protonolysis reaction SiH(CH3)(OCH3)2(g) + CH3OH(g) → SiH(OCH3)3(g) + CH4(g); r2SCAN-D4//ωB97X-D3(BJ) (remark: the same calculation in ωB97M-V missed its lab check on activation energies); activation enthalpy ΔH‡ at 298 K for the singlet pathway from isolated reactants 134.5 kJ/mol
the gas-phase protolysis Ti(CH3O)2Br2 + CH3OH → Ti(CH3O)3Br + HBr; r2SCAN-D4//ωB97X-D3(BJ) (remark: the same calculation in ωB97M-V missed its lab check on activation energies; the saddle lies below the separated products); activation enthalpy ΔH‡ at 298 K for the singlet pathway from isolated reactants -10.2 kJ/mol
gas-phase oxidative-addition pathway from CoCl2 + CH3CH2I to Co(C2H5)Cl2I; r2SCAN-D4//ωB97X-D3(BJ) (remark: the same calculation in ωB97M-V missed its lab check on activation energies; backside and radical paths weren't searched); activation enthalpy ΔH‡ at 298 K for the doublet pathway from isolated reactants 68.8 kJ/mol
the gas-phase ligand exchange Al(CH3)2Cl + BCl3 → Al(CH3)Cl2 + BCl2CH3; PBE0-D3(BJ)//ωB97X-D3(BJ) (remark: not checked against measurements); activation enthalpy ΔH‡ at 298 K for the singlet pathway from isolated reactants 3.6 kJ/mol
the gas-phase abstraction Ir(Me-amd)(CO)2 + NH2 → Ir(CH3NC(CH3)NCH2)(CO)2 + NH3, Me-amd: N,N'-dimethylacetamidinate; PBE0-D3(BJ)//ωB97X-D3(BJ) (remark: the same calculation in ωB97M-V missed its lab check on activation energies); activation enthalpy ΔH‡ at 298 K for the doublet pathway from isolated reactants -30.1 kJ/mol
the gas-phase abstraction AlCl3 + GeH3 → AlCl2 + GeH3Cl; r2SCAN-D4//ωB97X-D3(BJ) (remark: the same calculation in ωB97M-V missed its lab check on activation energies; the saddle lies below the separated products); activation enthalpy ΔH‡ at 298 K for the doublet pathway from isolated reactants 49.4 kJ/mol
protonolysis reaction BHCl2(g) + H2(g) → BH2Cl(g) + HCl(g); ωB97M-V//ωB97X-D3(BJ) (remark: this method missed its lab check on activation energies); activation enthalpy ΔH‡ at 298 K for the singlet pathway from isolated reactants 142.8 kJ/mol
protonolysis reaction GeCl3NH2(g) + NH3(g) → GeCl2(NH2)2(g) + HCl(g); CCSD(T)//ωB97X-D3(BJ) (remark: the same calculation in ωB97M-V missed its lab check on activation energies; its basis overbinds saddles with such heavy atoms, so the barrier is probably too low); activation enthalpy ΔH‡ at 298 K for the singlet pathway from isolated reactants 33.7 kJ/mol
gas-phase protolysis Sc(MeCp)3 + HCOOH → Sc(HCOO)(MeCp)2 + MeCpH, MeCpH: 1-methylcyclopentadiene; ωB97M-V//ωB97X-D3(BJ) (remark: this method missed its lab check on activation energies); activation enthalpy ΔH‡ at 298 K for the singlet pathway from isolated reactants -47.8 kJ/mol
formation of NiH(tmeda)Cl and SiCl(CH3)3 from Ni(tmeda)Cl2 and SiH(CH3)3 by gas-phase ligand exchange, tmeda: tetramethylethylenediamine; ωB97M-V//ωB97X-D3(BJ) (remark: not checked against measurements); enthalpy of activation at 298 K (triplet pathway, from separated reactants) 81.1 kJ/mol
the gas-phase protolysis Rh(EtCp)(cod) + CH3OH → Rh(CH3O)(cod) + EtCpH, EtCpH: 1-ethylcyclopentadiene, cod: 1,5-cyclooctadiene; ωB97M-V//ωB97X-D3(BJ) (remark: this method missed its lab check on activation energies; the saddle lies below the separated products); activation enthalpy ΔH‡ at 298 K for the singlet pathway from isolated reactants 109.1 kJ/mol
protonolysis reaction SiH3OCH3(g) + H2(g) → SiH4(g) + CH3OH(g); CCSD(T)//ωB97X-D3(BJ) (remark: the same calculation in ωB97M-V missed its lab check on activation energies); activation enthalpy ΔH‡ at 298 K for the singlet pathway from isolated reactants 219.9 kJ/mol
the gas-phase protolysis VOCl3 + N2H4 → VO(NH2NH)Cl2 + HCl; r2SCAN-D4//ωB97X-D3(BJ) (remark: the same calculation in ωB97M-V missed its lab check on activation energies; the saddle lies below the separated products); activation enthalpy ΔH‡ at 298 K for the singlet pathway from isolated reactants -27.6 kJ/mol
gas-phase protolysis RuCp2 + CH3CH2OH → Ru(CH3CH2O)Cp + CpH; PW6B95-D3(BJ)//ωB97X-D3(BJ) (remark: the same calculation in ωB97M-V missed its lab check on activation energies; the saddle lies below the separated products); activation enthalpy ΔH‡ at 298 K for the singlet pathway from isolated reactants 205.8 kJ/mol
homogeneous gas-phase silylation step MoOCl3 + SiH2Cl2 → MoO(SiHCl2)Cl2 + HCl; PBE0-D3(BJ)//ωB97X-D3(BJ) (remark: not checked against measurements); activation enthalpy ΔH‡ at 298 K for the doublet pathway from isolated reactants 89.8 kJ/mol
gas-phase protolysis Ir(CH2CHCHCH2)Cp + CH3OH → Ir(CH2CHCHCH2)(CH3O) + CpH; PBE0-D3(BJ)//ωB97X-D3(BJ) (remark: the same calculation in ωB97M-V missed its lab check on activation energies; the saddle lies below the separated products); activation enthalpy ΔH‡ at 298 K for the singlet pathway from isolated reactants 131.1 kJ/mol